DFT results

Calculations on the band of the torsion of OH bonded to Hf (one mode per cell) at the reacting site before the step Hf-O-H* + SiH(NMe2)3 → Hf-O-SiH(NMe2)2* + HNMe2 (earlier: HfCl4 binds at O-H and loses Cl as HCl, then H2O replaces the grafted group's Cl with OH, releasing HCl (three times)) on (101)-oriented alpha-cristobalite SiO₂ with 4.9 Q3 Si-OH surface sites per nm² (lateral cell size 1.6 nm²) with r2SCAN+rVV10 (remark: not checked against measurements; less sure, as it couples to atoms that were held) yield an IIR per cell (E ⊥ surface) of 24 km/mol.